compound & space group & method & net magnetic moment [μB/atom] \\
\hline
Sr2SnSeS3 & Ama2 & r²SCAN+rVV10 & 0.00 \\